Calculated properties

According to r2SCAN+rVV10, trigonal Al₂Tl₂Hf₅Sc₂C₄ in P3̄m1 has a magnetic moment of 0.00 μB per atom.
At the GGA-PBEsol level, NbIr4Zn3 in C2/m shows a magnetic moment of 0.00 μB per atom.
According to r²SCAN, monoclinic Ge₂SiN₄ in P2₁/m has a magnetic moment of 0.00 μB per atom.
At the GGA-PBEsol level, Tl2Sr2TiNb2O10 in I4/mmm shows a magnetic moment of 0.00 μB per atom.
According to r²SCAN, YSc2Rh in Pnma has a magnetic moment of 0.14 μB per atom.
At the HSE level, trigonal Sr₁₂Tl₁₀O₁₇ in P3̄m1 shows a magnetic moment of 0.00 μB per atom.
According to r²SCAN, monoclinic Al₁₂Ba₃S₂₀ in P2₁ has a magnetic moment of 0.00 μB per atom.
According to r2SCAN+rVV10, tetragonal Ga₂BeTe₄ in I4̄ has a magnetic moment of 0.00 μB per atom.
According to r2SCAN+rVV10, In6As2Se5S in Pm has a magnetic moment of 0.00 μB per atom.
According to r²SCAN, Hf7AsO16 in P1 has a magnetic moment of 0.00 μB per atom.
According to r²SCAN, rhombohedral SnZnLi₂S₃ in R3m has a magnetic moment of 0.00 μB per atom.
At the r²SCAN level, hexagonal Zn₃ScAs₃ in P6₃mc shows a magnetic moment of 0.00 μB per atom.
According to r²SCAN, hexagonal Zr₆B₄AsN₃ in P6̄m2 has a magnetic moment of 0.00 μB per atom.
At the r²SCAN level, orthorhombic CuYSe₂ in Pnma shows a magnetic moment of 0.00 μB per atom.
At the r2SCAN+rVV10 level, wurtzite mercury telluride shows a magnetic moment of 0.00 μB per atom.
According to r²SCAN, tetragonal BiAl₃Ti₅ in I4/mmm has a magnetic moment of 0.00 μB per atom.